DFT results

orthorhombic Si2As2O(010) (Cmc2_1), 12.6 Å thick; PBEsol; avg. NN distance rNN: 1.930 Å; separation of the film's two opposite outermost atomic planes: 10.40 Å; shortest interatomic distance: 1.663 Å
SnSiO4 (C2); HSE06; calculated band-gap energy: 4.26 eV
monoclinic Ag-In-Sn compound Ag2InSn (P2_1/m); r²SCAN (remark: doubtful: it includes the strain energy of another functional's geometry); formation energy: 0.08 eV atom⁻¹
orthorhombic Pd-Pt-Sn compound PdPtSn8(100) (C222), 6.4 Å thick; PBEsol; D(E) averaged from about 0.2 eV below to about 0.2 eV above EF: 0.326 states/eV per atom
triclinic AuGaGeTeSe3 (P1); PBE; mean separation ⟨d⟩ between tellurium and its 3 closest neighbors: 2.670 Å
Ga2AlBN4 (Pm); PBEsol; a: 4.271 Å; b: 2.991 Å; cell parameter along the c axis: 6.024 Å
cubic InBTeF4 (F-43m), substitutional Sb impurity at the Te site (Sb(Te)), substituted fraction x = 1/4; PBE; a: 7.791 Å; average nearest-neighbor distance at the 20-coordinate dopant site: 3.182 Å; ΔV/V (per-atom volumes): 2.648 %
Fe2CoMn (P4/mmm), (110) surface, 7.8 Å film; PBE; total density of states (TDOS) at EF: 1.159 states/eV per atom; DOS spin polarization near EF: 16.75 %; max. atomic spin moment ms: 2.819 Bohr magnetons
tetragonal Ru-Ni compound RuNi(101) (P4/mmm), 6.4 Å thick; PBEsol; D(E) averaged from about 0.2 eV below to about 0.2 eV above EF: 1.567 states/eV per atom
tetragonal zirconium nickel arsenide ZrNi4As2(001) (P4_2/mnm), 9.3 Å thick; r²SCAN (remark: doubtful: it includes the strain energy of another functional's geometry); surface energy per unit area: 1.76 J/m2
monoclinic ordered Hf0.25Zr0.75S0.5Se1.5 (Pm), neutral Se vacancy (V(Se)) (site 1 of 6), 24-atom host supercell; PBE+D3(BJ) (remark: doubtful: the moment doesn't fit the electron count, so bands are partly filled on this k-mesh); net μ_spin per cell: 1.621 Bohr magnetons; max. atomic spin moment ms: 0.265 Bohr magnetons
MnP-type palladium monosilicide(001), 6.2 Å thick; PBE; D(E) averaged from about 0.2 eV below to about 0.2 eV above EF: 0.467 states/eV per atom
tetragonal Ag-Cu compound AgCu(110) (P4/nmm), 5.9 Å thick; LDA (remark: doubtful: it includes the strain energy of another functional's geometry); surface energy per unit area: 1.50 J/m2
D03 triiron aluminide, substitutional In impurity at the Al site (In(Al)), substituted fraction x = 1/8; WC; net μ_spin per cell: 46.32 Bohr magnetons; max. atomic spin moment ms: 2.364 Bohr magnetons
monoclinic molybdenum diselenide (Cm); HSE06@PBE; calculated band-gap energy: 1.18 eV [measured: MoSe2 (P63/mmc): band gap 1.1 eV (indirect)]
stishovite (SiO2) (P42/mnm), (100) surface, 6.3 Å film; HSEsol; CBM depth below vacuum: 3.72 eV [measured: SiO2 (amorphous): electron affinity 0.9 eV (300 K, approximate)]